Computed values

AuCaSr3 (No. 221) by GGA-PBEsol => bulk modulus B_0 22 GPa
YLiTe2 (No. 166) by PET-OMAD-S (machine-learned potential) => bulk modulus B_0 30 GPa
Zn2Au5Ag (No. 139) by PET-MAD-S 1.6 (machine-learned potential) => bulk modulus B_0 108 GPa
Ti6Al3CN2 (C2/m) by GGA-PBEsol => bulk modulus B_0 152 GPa
rubidium orthovanadate (Rb3VO4) (No. 215) by PET-OMat-S (machine-learned potential) => bulk modulus B_0 30 GPa
Ce2Fe3CoP4 (C222) by r²SCAN => bulk modulus B_0 144 GPa
Ga2InAs2Sb (No. 8) by GGA-PBEsol => bulk modulus B_0 56 GPa
InAl7Pd4 (No. 215) by GGA-PBEsol => bulk modulus B_0 116 GPa
AlIrHf (No. 216) by GGA-PBEsol => bulk modulus B_0 155 GPa
TaBi2NaO6 (No. 146) by GGA-PBEsol => bulk modulus B_0 72 GPa
RbAlSbH (R3m) by GGA-PBEsol => bulk modulus B_0 28 GPa
In3SeS (No. 10) by PET-OMAD-S (machine-learned potential) => bulk modulus B_0 42 GPa
TiZrGe2Si2 (No. 12) by GGA-PBEsol => bulk modulus B_0 127 GPa
Ti2TaMoNb2C6 (C2) by PET-OMat-S (machine-learned potential) => bulk modulus B_0 289 GPa
KNaZn2P2 (P-3m1) by PET-OMAD-S+D3(BJ) (machine-learned potential) => bulk modulus B_0 42 GPa
Zn3Hg3SeTe5 (Pmm2) by PET-OMat-S+D3(BJ) (machine-learned potential) => bulk modulus B_0 45 GPa
Mg2Cs2Si2O7 (No. 162) by MACE-MPA-0 (machine-learned potential) => bulk modulus B_0 100 GPa
SrBa2As2O8 (No. 166) by PET-MAD-S 1.6+D3(BJ) (machine-learned potential) => bulk modulus B_0 85 GPa
AlGaAg2S4 (No. 82) by r²SCAN => bulk modulus B_0 70 GPa
silicon diselenide (SiSe2) (No. 9) by GGA-PBEsol => bulk modulus B_0 20 GPa
Li4Sn2Se3STe2 (P1) by GGA-PBEsol => bulk modulus B_0 26 GPa
Ca2BeSbBi (No. 36) by PET-OMAD-S+D3(BJ) (machine-learned potential) => bulk modulus B_0 46 GPa
PtSnMo6 (No. 200) by r²SCAN => bulk modulus B_0 257 GPa
CdZn5S4Se2 (P3m1) by PET-MAD-S 1.6 (machine-learned potential) => bulk modulus B_0 67 GPa
TlPd7 (No. 139) by GFN1-xTB (tight binding) => bulk modulus B_0 118 GPa
InCdAsS (No. 160) by GGA-PBEsol => bulk modulus B_0 58 GPa
CaIrGaSi (R3m) by GGA-PBEsol => bulk modulus B_0 92 GPa
Ga2Sc4CN (No. 164) by PET-MAD-S 1.6 (machine-learned potential) => bulk modulus B_0 92 GPa
Al4Si4Te3S (Pm) by rVV10 => bulk modulus B_0 34 GPa
SrCa2F6 (P-31m) by vdW-DF3-opt2 => bulk modulus B_0 54 GPa
Ga2RhSc3 (No. 123) by GGA-PBEsol => bulk modulus B_0 102 GPa
W2TiSb (No. 131) by GGA-PBEsol => bulk modulus B_0 223 GPa